Q: What does CCSD(T)//PBE0-D3(BJ) give for the gas-phase reaction SnCl2(OiPr)2 → SnCl(OiPr)2 + Cl?
A: The bond dissociation enthalpy, ΔH_298 is 361.4 kJ mol⁻¹.

Q: What does CCSD(T)//PBE0-D3(BJ) give for the gas-phase reaction AgCl(C2Me2) → AgCl + butyne (C2Me2: 2-butyne, butyne: 2-butyne) (remark: not checked against measurements)?
A: The bond dissociation enthalpy, ΔH_298 is 120.0 kJ mol⁻¹.

Task: estimate the ωB97M-V//PBE0-D3(BJ) result for the gas-phase reaction AlMe2(OSiMe3) → AlMe2 + OSiMe3 (remark: not checked against measurements).
Answer: bond dissociation enthalpy, ΔH_298 574.5 kJ mol⁻¹, reaction Gibbs energy, Δ_rG, at T = 298 K and p = 1 bar 525 kJ mol⁻¹, reaction Gibbs energy, Δ_rG, at T = 500 K and p = 1 bar 488 kJ mol⁻¹ and reaction Gibbs energy, Δ_rG, at T = 700 K and p = 1 bar 451 kJ mol⁻¹

Task: estimate the r2SCAN-D4//PBE0-D3(BJ) result for the gas-phase reaction SiMe2 → SiMe + Me.
Answer: bond dissociation enthalpy, ΔH_298 287.3 kJ mol⁻¹

Q: What does CCSD(T)//PBE0-D3(BJ) give for the gas-phase reaction SiH3(iPr) → SiH3 + iPr?
A: The bond dissociation enthalpy, ΔH_298 is 338.8 kJ mol⁻¹.

Task: estimate the ωB97M-V//PBE0-D3(BJ) result for the gas-phase reaction AlF3(OH2) → AlF3 + H2O (remark: this method missed its lab check).
Answer: bond dissociation enthalpy, ΔH_298 123.2 kJ mol⁻¹, reaction Gibbs energy, Δ_rG, at T = 298 K and p = 1 bar 86 kJ mol⁻¹, reaction Gibbs energy, Δ_rG, at T = 500 K and p = 1 bar 61 kJ mol⁻¹ and reaction Gibbs energy, Δ_rG, at T = 700 K and p = 1 bar 36 kJ mol⁻¹

Task: estimate the ωB97M-V//PBE0-D3(BJ) result for the gas-phase reaction ZrF(NMe2)3 → ZrF(NMe2)2 + NMe2 (remark: not checked against measurements).
Answer: bond dissociation enthalpy, ΔH_298 367.5 kJ mol⁻¹, reaction Gibbs energy, Δ_rG, at T = 298 K and p = 1 bar 312 kJ mol⁻¹, reaction Gibbs energy, Δ_rG, at T = 500 K and p = 1 bar 272 kJ mol⁻¹ and reaction Gibbs energy, Δ_rG, at T = 700 K and p = 1 bar 234 kJ mol⁻¹

Q: What does ωB97M-V//PBE0-D3(BJ) give for the gas-phase reaction SnMe3(iBu) → SnMe3 + iBu?
A: The bond dissociation enthalpy, ΔH_298 is 281.2 kJ mol⁻¹, the reaction Gibbs energy, Δ_rG, at T = 298 K and p = 1 bar is 226 kJ mol⁻¹, the reaction Gibbs energy, Δ_rG, at T = 500 K and p = 1 bar is 186 kJ mol⁻¹ and the reaction Gibbs energy, Δ_rG, at T = 700 K and p = 1 bar is 146 kJ mol⁻¹.

Q: What does ωB97M(2)//PBE0-D3(BJ) give for the gas-phase reaction Hf(MeCp)(NEt2)3 → Hf(MeCp)(NEt2)2 + NEt2 (remark: not checked against measurements)?
A: The bond dissociation enthalpy, ΔH_298 is 379.6 kJ mol⁻¹.

Q: What does PBE0-D3(BJ) give for the gas-phase reaction WF6 → WF5 + F?
A: The bond dissociation enthalpy, ΔH_298 is 481.4 kJ mol⁻¹ and the reaction entropy at a temperature of 298 K and a pressure of 1 bar is 179 J/(mol K).

Q: What does PBE0-D3(BJ) give for the gas-phase reaction InMe2I → InMe2 + I (remark: not checked against measurements)?
A: The bond dissociation enthalpy, ΔH_298 is 306.1 kJ mol⁻¹ and the reaction entropy at a temperature of 298 K and a pressure of 1 bar is 132 J/(mol K).

Q: What does ωB97M-V//PBE0-D3(BJ) give for the gas-phase reaction GaF3(AsH3) → GaF3 + AsH3 (remark: this method missed its lab check)?
A: The bond dissociation enthalpy, ΔH_298 is 67.3 kJ mol⁻¹, the reaction Gibbs energy, Δ_rG, at T = 298 K and p = 1 bar is 28 kJ mol⁻¹, the reaction Gibbs energy, Δ_rG, at T = 500 K and p = 1 bar is 0.0 kJ mol⁻¹ and the reaction Gibbs energy, Δ_rG, at T = 700 K and p = 1 bar is -28 kJ mol⁻¹.

Q: What does PBE0-D3(BJ) give for the gas-phase reaction CuCl(NH3) → CuCl + NH3 (remark: this method missed its lab check)?
A: The bond dissociation enthalpy, ΔH_298 is 173.1 kJ mol⁻¹ and the reaction entropy at a temperature of 298 K and a pressure of 1 bar is 138 J/(mol K).

Q: What does CCSD(T)//PBE0-D3(BJ) give for the gas-phase reaction SiH2Me2 → SiHMe2 + H?
A: The bond dissociation enthalpy, ΔH_298 is 391.6 kJ mol⁻¹.

Task: estimate the r2SCAN-D4//PBE0-D3(BJ) result for the gas-phase reaction ScCp2(NiPr2) → ScCp2 + NiPr2 (remark: not checked against measurements).
Answer: bond dissociation enthalpy, ΔH_298 280.9 kJ mol⁻¹

Q: What does r2SCAN-D4//PBE0-D3(BJ) give for the gas-phase reaction GaMe3(OH2) → GaMe3 + H2O (remark: this method missed its lab check)?
A: The bond dissociation enthalpy, ΔH_298 is 41.2 kJ mol⁻¹.

Q: What does ωB97M(2)//PBE0-D3(BJ) give for the gas-phase reaction Ti(OMe)4(NHMe2) → Ti(OMe)4 + HNMe2 (remark: not checked against measurements)?
A: The bond dissociation enthalpy, ΔH_298 is 64.4 kJ mol⁻¹.

Q: What does ωB97M(2)//PBE0-D3(BJ) give for the gas-phase reaction CoCp(CO)(thf) → CoCp(thf) + CO (thf: tetrahydrofuran) (remark: this method missed its lab check; the functionals disagree widely; a ground state's spin is unsure)?
A: The bond dissociation enthalpy, ΔH_298 is 144.7 kJ mol⁻¹.

Task: estimate the CCSD(T)//PBE0-D3(BJ) result for the gas-phase reaction InMe2Ph → InMe2 + Ph (remark: not checked against measurements).
Answer: bond dissociation enthalpy, ΔH_298 314.6 kJ mol⁻¹

Q: What does PBE0-D3(BJ) give for the gas-phase reaction B(nBu)Cl2 → BCl2 + nBu (remark: not checked against measurements)?
A: The bond dissociation enthalpy, ΔH_298 is 417.4 kJ mol⁻¹ and the reaction entropy at a temperature of 298 K and a pressure of 1 bar is 191 J/(mol K).

Q: What does ωB97M(2)//PBE0-D3(BJ) give for the gas-phase reaction Si(NH2)(OMe)3 → Si(NH2)(OMe)2 + OMe (remark: not checked against measurements)?
A: The bond dissociation enthalpy, ΔH_298 is 515.8 kJ mol⁻¹.

Task: estimate the PBE0-D3(BJ) result for the gas-phase reaction BMe2(CH2Ph) → BMe2 + CH2Ph (remark: not checked against measurements).
Answer: bond dissociation enthalpy, ΔH_298 364.5 kJ mol⁻¹ and reaction entropy at a temperature of 298 K and a pressure of 1 bar 178 J/(mol K)

Q: What does ωB97M-V//PBE0-D3(BJ) give for the gas-phase reaction GaCl2(NH2) → GaCl(NH2) + Cl (remark: not checked against measurements)?
A: The bond dissociation enthalpy, ΔH_298 is 422.9 kJ mol⁻¹, the reaction Gibbs energy, Δ_rG, at T = 298 K and p = 1 bar is 381 kJ mol⁻¹, the reaction Gibbs energy, Δ_rG, at T = 500 K and p = 1 bar is 352 kJ mol⁻¹ and the reaction Gibbs energy, Δ_rG, at T = 700 K and p = 1 bar is 323 kJ mol⁻¹.

Task: estimate the CCSD(T)//PBE0-D3(BJ) result for the gas-phase reaction InMe3 → InMe2 + Me (remark: not checked against measurements).
Answer: bond dissociation enthalpy, ΔH_298 265.6 kJ mol⁻¹